Calculated properties

Interstitial He in IrO2 (space group P42/mnm) (under 1 bar of He, if no compound forms) was studied in PBEsol on rescaled r2SCAN geometries (remark: not checked against measurements), where its log10 of the equilibrium concentration of dissolved He in atoms per host atom at 100 °C equals -34.3, its log10 of the equilibrium concentration of dissolved He in atoms per host atom at 400 °C equals -21.8 and its log10 of the equilibrium concentration of dissolved He in atoms per host atom at 800 °C equals -16.0.